Calculated properties

DFT (PBEsol) predicts that K2Zn2AsSb in P-6m2 has a VRH shear modulus G of 19.81 GPa, an E_Hill of 48.77 GPa, an elastic stiffness constant C11 of 89.94 GPa, an elastic stiffness constant C12 of 34.37 GPa, an elastic stiffness constant C13 of 8.19 GPa and an elastic stiffness constant C33 of 33.60 GPa.

DFT (r2SCAN) gives Ag3Pt5 in Amm2 a density ρ of 16.90 g cm⁻³, a mean nearest-neighbour distance of 2.737 angstrom, an a of 4.691 angstrom, a b lattice parameter of 5.546 angstrom, a lattice parameter c of 9.814 angstrom and an average Pt-site bond length (12 nearest neighbors) of 2.826 angstrom.

PET-OMAD-S (machine-learned potential) predicts that Nb2Al3 in Fdd2 has a cell volume per atom of 16.1 Å³/atom.

DFT (PBEsol) predicts that Cu2GeSiAs4 in I-42m has an electronic DOS in a window of about ±0.2 eV centered on the Fermi energy of 0.313 states/eV per atom, a VRH shear modulus G of 29.06 GPa, an E_Hill of 77.80 GPa, an elastic stiffness constant C11 of 98.90 GPa, an elastic stiffness constant C12 of 63.28 GPa and an elastic stiffness constant C13 of 69.50 GPa.